Simulation summary

ωB97M-V without VV10//ωB97X-D3(BJ) gives gaseous P(NEtMe)2(OH) (name: bis(ethylmethylamino)(hydroxy)phosphine) (remark: not checked against measurements) a static isotropic electronic polarizability α_iso of 18.2 Å^3. ωB97M-V without VV10//ωB97X-D3(BJ) gives gaseous P(iPr)3 (name: triisopropylphosphine) (remark: not checked against measurements) a static isotropic electronic polarizability α_iso of 20.8 Å^3. ωB97M-V without VV10//ωB97X-D3(BJ) predicts that gaseous LaCp2Br (name: bromobis(cyclopentadienyl)lanthanum) (remark: not checked against measurements) has a static isotropic electronic polarizability α_iso of 25.2 Å^3. ωB97M-V without VV10//ωB97X-D3(BJ) gives gaseous PMe2(NiPr2) (name: (diisopropylamino)dimethylphosphine) (remark: not checked against measurements) a static isotropic electronic polarizability α_iso of 20.0 Å^3. ωB97M-V without VV10//ωB97X-D3(BJ) predicts that gaseous Cr(CO)4(PH3) (name: tetracarbonyl(phosphine)chromium) (remark: not checked against measurements) has a static isotropic electronic polarizability α_iso of 18.8 Å^3.